Calculated properties

We ran r2SCAN on Tc on Si's site in beta-Si3N4 (P63/m) (net spin 1 μB at charge -2 and 0 μB at charge -3, in a metastable form at charge -3) (remark: one charge is never the lowest (negative U); one charge would lose its carrier to a band; this method missed its lab check) and found that its ε(2−/3−) − Ev is 4.99 eV and its Ec − ε(2−/3−) is 0.00 eV.
We ran PBEsol on r2SCAN+rVV10 geometries on an M-phase (P21/c) HfO2 (001) film with 6 layers of metal ions and vacuum on both sides (2×1 cell, bare, doped with 1 N for O and 1 F for O per 53 Å² cell, dopants in the second cation layer) (remark: not checked against measurements) and found that its N solution energy with HF and NH3 as sources and H2O as sink is 1.796 eV per N and its doping-induced change in the vacuum level difference (dopant-side surface minus opposite surface) is -0.39 eV.
When one C atom on free-standing graphene with a six-atom hole (one ring) whose 6 rim atoms each carry one H is calculated with r2SCAN+rVV10 (remark: r2SCAN+rVV10 missed the one such barrier measured; changing places with one of the sheet's atoms may be far easier), the ETS for permeation (relative to the free atom) is -1.80 eV and the energy at the transition state for passing through, with respect to adsorption on the pristine sheet is -0.79 eV.
When an O atom (bonded to H and C, and to Ga of the surface) of intact adsorbed iPrOH on pristine GaAs(110) (adsorbed at a surface density of 0.74 × 10¹⁴ per cm²) is calculated with HSE06 ΔSCF on r2SCAN+rVV10 geometries (remark: not checked against measurements), the ΔEB(O 1s) relative to O bonded to H and C in the free 2-propanol molecule is -0.27 eV.
When a single W adatom on a 1-ML pseudomorphic Pd overlayer on Cu(100) is calculated with r2SCAN+rVV10 (remark: not checked against measurements; a lower site may have been missed; the adatom is metastable, as it's lower once it enters or rearranges the surface; the adatom is partly embedded, or the surface buckles under it; probably depends on the cell's size; the added element's arrangement is assumed), the hopping diffusion barrier E_hop along the lowest-barrier direction is 0.428 eV and the barrier for replacement of a surface-layer atom by the adatom (exchange process) is 0.464 eV.
When substitutional Al on the Si site paired with substitutional S on the O site (AlSi–SO) in alpha-quartz O2Si (charge 0, spin 1/2, about C1 symmetry, nucleus: S with 1 Si at 2.12 Å and 1 Al at 2.33 Å, part of the defect and with the most spin) is calculated with DD-PBE0 on HSE06 geometries, the CQ(³³S) is -40.2 MHz and the net unpaired spin inside the atomic Voronoi polyhedron is 0.872 electrons.
We ran RPBE on r2SCAN geometries on vacancy-mediated Na diffusion in Zr (P6_3/mmc) (Zr-site substitutional–vacancy pair, vacancy also on the Zr site) (remark: the same calculation in r2SCAN missed its lab check on differences between solutes) and found that its activation energy of diffusion with equilibrium vacancies is 2.58 eV and its extrinsic diffusion activation energy (fixed vacancy concentration) is 0.53 eV.
We ran harmonic transition-state theory on rev-vdW-DF2 on the MoSi2(110) surface step SiFN(CH3)2(a) → SiN(CH3)2(a) + F(a) (tetragonal phase, Mo/Si-terminated) (remark: this method missed its lab check on barriers) and found that its log10 of the forward rate constant in s⁻¹ at 200 °C is 4.4, its log10 of the forward rate constant in s⁻¹ at 300 °C is 5.9, its log10 of the forward rate constant in s⁻¹ at 400 °C is 6.9 and its log10 of the site-normalized backward rate constant in s⁻¹ at unit coverages, 300 °C is 10.2.
We ran optB88-vdW//rev-vdW-DF2 on an adlayer of tmeda on Al-terminated NiAl(100) (1.49 nm² cell, tmeda: tetramethylethylenediamine) (remark: not checked against measurements; at best metastable in rev-vdW-DF2; a forced packing, past saturation) and found that its adsorption energy per adsorbate averaged over the adlayer, 3.3 per square nanometre, negative if bound is -0.98 eV.
When substitutional Fe on the Ti site (FeTi) in AlNTi2 (P6_3/mmc) is calculated with optB86b-vdW on r2SCAN geometries, the magnetic moment on the Fe atom is 2.05 μB.
When a freestanding 0.8-nm-thick (100)-oriented thin film of Al2Au (Fm-3m) (5-atomic-layer slab, Al termination on both surfaces, 300 K, current ∥ [011]) is calculated with PBEsol on rescaled r2SCAN geometries (remark: not checked against measurements), the ballistic electrical conductance per unit width with a rigid -0.2 eV shift of the Fermi level is 8.98 G₀/nm, the ballistic electrical conductance per unit width with a rigid -0.1 eV shift of the Fermi level is 9.96 G₀/nm, the ballistic electrical conductance per unit width with a rigid +0.1 eV shift of the Fermi level is 9.86 G₀/nm and the ballistic electrical conductance per unit width with a rigid +0.2 eV shift of the Fermi level is 9.48 G₀/nm.
When the reaction CH3C(CH2)CH2* → tmm* + H* on Al/Cu-terminated η2-CuAl(001) (axes b < c < a) (tmm: trimethylenemethane) is calculated with rev-vdW-DF2 (remark: not checked against measurements), the reaction energy for separately adsorbed reactants and products is -0.26 eV.
We ran LAK ΔSCF on r2SCAN geometries on an In atom (neighbours O at 2.03, 2.07, 2.15, 2.22 and 2.37 Å; nearest metal In at 3.24 Å; 2.33 Å from the defect) at an O vacancy (charge +2; the missing O was bonded to 3 In; nearest metals In at 2.3 Å, In at 2.7 Å, In at 2.8 Å, Zn at 2.9 Å and Zn at 3.0 Å) in amorphous indium zinc oxide with an atomic In:Zn ratio of 2:1 (remark: not checked against measurements; a learned potential made the glass; includes a lasting rearrangement of the glass; without the cell's charged background, about 0.2 eV higher per unit of positive charge) and found that its In 3d binding energy relative to the average for indium in the defect-free film is 0.23 eV.
We ran r2SCAN+rVV10//rev-vdW-DF2 on the reaction Hf(CH3O)(MeCp)2(CH3)* → Hf(CH3O)(MeCp)2* + CH3* on Si-terminated HfSi(210) (axes b < c < a) (remark: this method puts whole depositions too far uphill) and found that its reaction energy for separately adsorbed reactants and products is -0.27 eV.
When gaseous VCl3I (name: trichloroiodovanadium) is calculated with binary-encounter-Bethe (BEB) theory on G0W0 levels//ωB97X-D3(BJ) (remark: not checked against measurements), the total electron impact ionisation cross-section at 70 eV is 18.5 Å², the total electron impact ionisation cross-section at 100 eV is 17.7 Å², the total electron impact ionisation cross-section at 200 eV is 13.7 Å², the total electron impact ionisation cross-section at 500 eV is 7.90 Å² and the total electron impact ionisation cross-section at 1000 eV is 4.75 Å².
We ran HSE06 on the Ga vacancy near the interface between Al2O3 and Ga-terminated GaAs(001) (at 0.8 Å into GaAs off interface 1, the cation-terminated GaAs (001) upper face bordering Al2O3, with bonds to 2 As and 2 O) (remark: one site in one model; shallow levels aren't counted; includes a wider rearrangement of the stack) and found that its equilibrium trap charge state with the Fermi level at Ev of GaAs is 1 e and its stable charge state at the CBM of GaAs is -2 e.
We ran r2SCAN ΔSCF on r2SCAN+rVV10 geometries on a C atom (bonded to 3 H and Pt; one of 3 alike) of intact adsorbed Pt(MeCp)Me3 on amorphous InGaZnO4 with 6.9 OH per nm² (coverage 0.86 per nm²) (remark: its lab check passed, but had no case like this; one small patch, and a learned potential made the glass; the surface is metastable, as it has a lower form; partly dissociated, with a bond stretched by over 18%; a bond of the surface opens) and found that its binding energy Eb of the carbon 1s level with respect to the vacuum level of the surface without adsorbates (calibrated to one measured line) is 288.86 eV.
We ran G0W0@ωB97X-D3(BJ)//ωB97X-D3(BJ) on gaseous ZnCl(hmds) (name: (bis(trimethylsilyl)amido)chlorozinc) and found that its negative of the energy of occupied level 1 relative to vacuum, counted from the highest, degenerate levels grouped is 9.1 eV.
We ran transition-state theory on PBEsol on a single Zr adatom at a B step (with a triangular microfacet) of Ti(0001) (remark: the same calculation in r2SCAN+rVV10 missed its lab check on barriers; the prefactor is assumed, and may be tenfold off) and found that its step-down rate per path via exchange with a step-edge atom at 25 °C is 1.3e+06 s⁻¹, its step-down rate per path via exchange with a step-edge atom at 100 °C is 2e+07 s⁻¹, its step-down rate per path via exchange with a step-edge atom at 250 °C is 4.5e+08 s⁻¹ and its step-down rate per path via exchange with a step-edge atom at 400 °C is 2.5e+09 s⁻¹.
When H_i defect in amorphous In-Ge oxide, cation ratio In:Ge = 5:1 is calculated with r2SCAN (remark: a learned potential made the glass; probably too shallow; leaves out levels buried in the valence band), the standard deviation across sites of the occupied Kohn–Sham hydrogen level, in the -1 charge state is 0.16 eV.
We ran harmonic transition-state theory on RPBE//rev-vdW-DF2 on the reaction Rh(acac)(cod)* → Rh(acac)* + cod* on Rh(111) precovered with 10.2 H per nm² (1.57 nm² cell, acac: acetylacetonate, cod: 1,5-cyclooctadiene) (remark: only an estimate, as no saddle converged; may be too fast, as any rise to the separated fragments isn't counted) and found that its log10 of the reactive uptake coefficient at 300 °C, excluding site blocking by the layer is -24.5.
We ran rev-vdW-DF2 on an ordered monolayer of the carboxylic acid C13H26O2 (R-COOH → RCOO* + ½ H2, R = dodecyl) on adsorbate-free Ta(110) surface (molecules packed at 5.21 per nm², 2 to a cell) (remark: this kind of calculation missed its lab check; such changes were mostly too negative; a carboxylate has bent over, and binds through its carbon too) and found that its change in work function after coating (Δφ) is -1.31 eV.
We ran r2SCAN on an O atom (bonded to 3 Ga at 1.82 to 1.95 Å) in amorphous gallium zinc oxide with an atomic Ga:Zn ratio of 5:1 (quenched structure 5, no defects) (remark: such values missed their lab check; a learned potential made the glass) and found that its ¹⁷O quadrupole coupling C_Q (eQV_zz/h) is 6.28 MHz and its quadrupolar asymmetry is 0.35.
When SiBrI2* scission to SiI2* + Br* on Si-terminated ZrSi2 (021) (axis convention c < a < b) is calculated with RPBE//rev-vdW-DF2, the ETS − EIS, with the adsorbed reactant as initial state is 0.37 eV.